Simulation summary

| crystal | symmetry | system | functional | cell volume per atom [Å³ per atom] |
|---|---|---|---|---|
| tetragonal HfSn$_{3}$O$_{8}$ | P$\bar{4}$m2, #115 | - | DFT-PBE | 11.8 |
| TaWSe4 | P-6m2 | - | PBE+D3(BJ) | 20.5 |
| Pd2Ge | P63/mmc | - | DFT-PBEsol | 14.7 |
| tetragonal GeBi$_{2}$S$_{2}$Te$_{2}$ | I$\bar{4}$m2, #119 | 4 GPa | PET-OMAD-S (machine-learned potential) | 25.3 |
| tetragonal CsKNO$_{8}$Cl | I$\bar{4}$m2, #119 | - | DFT (LDA) | 14.9 |
| rhombohedral Ca$_{2}$Zn$_{3}$Se$_{2}$Te$_{3}$ | R3m, #160 | - | DFT-PBE | 31.9 |
| orthorhombic GeSiCSn | Pmm2, #25 | 8 GPa | DFT (r2SCAN) | 16.7 |
| monoclinic SnGe$_{2}$SiO$_{8}$ | C2/m, #12 | -0.5% (001) biaxial strain | rigid-ion Morse (force field) | 9.7 |
| tetragonal CePt$_{2}$Si$_{2}$ | P4/nmm, #129 | - | DFT-PBE | 17.8 |
| ZrTi3Se8 | C222 | - | SevenNet-l3i5 (machine-learned potential) | 23.3 |
| cubic Ba$_{2}$AgSb | Fm$\bar{3}$m, #225 | - | revPBE+D3(BJ) | 34.1 |
| monoclinic Ge$_{3}$SiO$_{8}$ | P2/m, #10 | +1% (100) biaxial strain | DFT (r2SCAN) | 9.0 |
| orthorhombic CoNiGe$_{2}$ | Pmc2$_{1}$, #26 | - | PET-OMat-S (machine-learned potential) | 13.4 |
| rhombohedral IrAl$_{5}$ | R$\bar{3}$c, #167 | -1.6% (0001) biaxial strain | DFT-PBEsol | 14.7 |
| CuPt-ordered InGaAs$_{2}$ | R3m, #160 | - | PET-OMAD-S (machine-learned potential) | 25.5 |
| rhombohedral Au$_{5}$Sb | R32, #155 | - | DFT-PBE | 19.0 |